Simulation summary

Crystal, System, Functional, Remark, Initial-state ΔBE(O 1s) vs. the O mean in the defect-free film [eV], Initial-state O 1s core-level shift (CLS) from the same atom's binding energy in the pristine structure [eV]
non-crystalline In–Ga–Zn oxide with [In]:[Ga]:[Zn] = 1:1:2, "O atom (bonded to 1 In, 1 Ga and 2 Zn; 3.07 Å from the defect) at interstitial H (charge -1; as a hydroxyl; nearest metals Ga at 2.5 Å, In at 2.7 Å, Ga at 2.8 Å, In at 3.0 Å and Zn at 3.1 Å)", r2SCAN, "not checked against measurements; a learned potential made the glass; the structure isn't a minimum in HSE06; metals trap two of the electrons, and in HSE06 such forms are almost never as stable as charge +1; includes a lasting rearrangement of the glass; without the cell's charged background, about 0.2 eV higher per unit of positive charge; with the core hole its sign may differ", -0.03, 0.04
a-InGaZnO4 at a low density of 5.24 g/cm³, "O atom (bonded to 2 In and 1 Ga; 2.80 Å from the defect) at interstitial H (charge -1; as H on metal; nearest metals In at 1.9 Å, In at 2.1 Å, Ga at 3.1 Å, Zn at 3.3 Å and Zn at 3.5 Å)", r2SCAN, "not checked against measurements; a learned potential made the glass; usually not the lowest form at this charge; without the cell's charged background, about 0.2 eV higher per unit of positive charge; with the core hole its sign may differ", -0.01, -0.47
non-crystalline In–Ga–Zn oxide with [In]:[Ga]:[Zn] = 1:2:1, "O atom (bonded to 2 In, 1 Ga and 1 Zn; 3.15 Å from the defect) at an O vacancy holding one H (charge -1; as H on metal; the missing O was bonded to 1 In, 1 Ga and 1 Zn; nearest metals Ga at 1.7 Å, In at 2.1 Å, Zn at 2.5 Å, Ga at 2.9 Å and Ga at 3.1 Å)", r2SCAN, "not checked against measurements; a learned potential made the glass; it may ionize in a larger cell; metals trap two of the electrons, and in HSE06 such forms are almost never as stable as charge +1; without the cell's charged background, about 0.2 eV higher per unit of positive charge; with the core hole its sign may differ", 0.07, -0.18
amorphous In-Zn oxide (In:Zn = 1:5), "O atom (bonded to 1 In and 3 Zn; 3.55 Å from the defect) at an O vacancy holding two H (charge +2; as one H on metal and a hydroxyl; the missing O was bonded to 1 In and 3 Zn; nearest metals Zn at 1.9 Å, Zn at 2.2 Å, In at 2.3 Å, Zn at 2.8 Å and Zn at 3.1 Å)", r2SCAN, "not checked against measurements; a learned potential made the glass; without the cell's charged background, about 0.2 eV higher per unit of positive charge; with the core hole its sign may differ", 0.61, 0.06
amorphous In-Ga-Zn oxide (In:Ga:Zn = 1:4:1), "O atom (bonded to 1 In and 2 Ga; 3.01 Å from the defect) at an O vacancy (charge 0; the missing O was bonded to 1 In and 2 Ga; nearest metals Ga at 1.3 Å, Ga at 1.7 Å, In at 2.5 Å, Ga at 3.1 Å and Ga at 3.4 Å)", r2SCAN, not checked against measurements; a learned potential made the glass; with the core hole its sign may differ, -0.30, 0.15
amorphous In-Ga-Zn oxide (In:Ga:Zn = 4:2:3), "O atom (bonded to 1 Ga and 2 Zn; to 1 In, 1 Ga and 1 Zn without the defect; 1.48 Å from the defect) at interstitial H (charge -1; as a hydroxyl; nearest metals Zn at 2.4 Å, Zn at 2.6 Å, Ga at 2.7 Å, In at 2.8 Å and In at 2.8 Å)", r2SCAN, "not checked against measurements; a learned potential made the glass; metals trap two of the electrons, and in HSE06 such forms are almost never as stable as charge +1; without the cell's charged background, about 0.2 eV higher per unit of positive charge; with the core hole its sign may differ", 0.17, 0.01
non-crystalline In–Ga–Zn oxide with [In]:[Ga]:[Zn] = 1:3:2, "O atom (bonded to 2 Ga and 1 Zn; 2.56 Å from the defect) at an O vacancy holding one H (charge -1; as H on metal; the missing O was bonded to 1 Ga and 3 Zn; nearest metals Ga at 1.6 Å, Zn at 1.6 Å, Ga at 2.0 Å, Ga at 3.2 Å and Ga at 3.3 Å)", r2SCAN, "not checked against measurements; a learned potential made the glass; it may ionize in a larger cell; metals trap two of the electrons, and in HSE06 such forms are almost never as stable as charge +1; without the cell's charged background, about 0.2 eV higher per unit of positive charge; with the core hole its sign may differ", -0.23, -0.32